Calculated properties

Task: estimate the r2SCAN meta-GGA result for orthorhombic K₂Li₂TiSe₄ in C222 (+0.75% [100]/[001] shear strain).
Answer: mean distance to the nearest neighbour 2.669 Å, shortest distance from K to its first shell of neighbours 3.496 Å and longest distance from K to its first shell of neighbours 3.974 Å

Task: estimate the r2SCAN meta-GGA result for TiSiO4 in C2221 (on the lattice of SnSiO4).
Answer: mean distance to the nearest neighbour 1.651 Å and mean distance from the Ti site to its 4 nearest neighbours 1.804 Å

Task: estimate the HSE06 hybrid DFT result for Cd5SeTe4 in R3m (-3% biaxial strain in the (0001) plane, other dimensions held).
Answer: mean distance to the nearest neighbour 2.731 Å, shortest distance from Te to its first shell of neighbours 2.769 Å and longest distance from Te to its first shell of neighbours 2.800 Å

Task: estimate the r2SCAN meta-GGA result for HfIrCu in Cmcm (-2.25% biaxial strain in the (010) plane, other dimensions held).
Answer: mean distance to the nearest neighbour 2.567 Å, shortest distance from Hf to its first shell of neighbours 2.674 Å and longest distance from Hf to its first shell of neighbours 3.284 Å

Q: What does r2SCAN meta-GGA give for rocksalt ScSe (+1.5% biaxial strain parallel to (110), zero out-of-plane strain)?
A: The mean distance to the nearest neighbour is 2.751 Å, the shortest distance from Se to its first shell of neighbours is 2.751 Å and the longest distance from Se to its first shell of neighbours is 2.771 Å.

Task: estimate the r2SCAN meta-GGA result for orthorhombic Ru₂RhNiAl₄ in Pmm2 (ε = -3% along [100], all other strain components zero).
Answer: mean distance to the nearest neighbour 2.499 Å, shortest distance from Rh to its first shell of neighbours 2.484 Å and longest distance from Rh to its first shell of neighbours 2.970 Å

Task: estimate the r2SCAN meta-GGA result for tetragonal TiTe in I4₁md (using the HfTe cell parameters).
Answer: mean distance to the nearest neighbour 2.886 Å and mean distance from the Ti site to its 6 nearest neighbours 2.892 Å

Task: estimate the DFT (PBEsol) result for tetragonal Zr₂TiAuN in P4/mmm (using the Zr₂VAuN cell parameters).
Answer: mean distance to the nearest neighbour 2.258 Å and mean distance from the Ti site to its 2 nearest neighbours 1.932 Å

Task: estimate the r2SCAN meta-GGA result for tetragonal Ti₃ReNi₂ in P4/mmm (ε = +3% along [100], all other strain components zero).
Answer: mean distance to the nearest neighbour 2.637 Å, shortest distance from Ni to its first shell of neighbours 2.608 Å and longest distance from Ni to its first shell of neighbours 3.183 Å

Q: What does HSE06+D3 give for alpha-CF₄ (pressure: 2 GPa)?
A: The mean distance to the nearest neighbour is 1.324 Å, the shortest distance from F to its first shell of neighbours is 1.323 Å and the longest distance from F to its first shell of neighbours is 1.324 Å.

Q: What does r2SCAN meta-GGA give for tetragonal Pd₃Hg in I4/mmm (using the Pd₃In cell parameters)?
A: The mean distance to the nearest neighbour is 2.791 Å and the mean distance from the Hg site to its 12 nearest neighbours is 2.832 Å.

Task: estimate the r2SCAN meta-GGA result for orthorhombic AlB₂N₃ in Imm2 (ε = -1.5% along [010], all other strain components zero).
Answer: mean distance to the nearest neighbour 1.602 Å, shortest distance from Al to its first shell of neighbours 1.814 Å and longest distance from Al to its first shell of neighbours 1.850 Å

Q: What does r2SCAN meta-GGA give for monoclinic Y₆N₃S₂O in C2/m (using the Sc₆N₃S₂O cell parameters)?
A: The mean distance to the nearest neighbour is 2.306 Å and the mean distance from the Y site to its 6 nearest neighbours is 2.377 Å.

Task: estimate the r2SCAN meta-GGA result for orthorhombic HfCoZn in Cmcm (ε = +1.5% along [100], all other strain components zero).
Answer: mean distance to the nearest neighbour 2.568 Å, shortest distance from Zn to its first shell of neighbours 2.514 Å and longest distance from Zn to its first shell of neighbours 2.530 Å

Q: What does r²SCAN+D3(BJ) give for orthorhombic As₂S₃ in Pnma (using the Sb₂S₃ cell parameters)?
A: The mean distance to the nearest neighbour is 2.288 Å and the mean distance from the As site to its first shell of neighbours is 2.492 Å.

Task: estimate the r2SCAN meta-GGA result for BaMgSe2 in Cmcm (on the lattice of BaMgS2).
Answer: mean distance to the nearest neighbour 2.639 Å and mean distance from the Se site to its 2 nearest neighbours 2.467 Å